Simulation summary

| Crystal | Space group | Method | Calculated energy gap [eV] |
|---|---|---|---|
| Hf2RuPdBi2 | I-42d | HLE16 | 0.21 |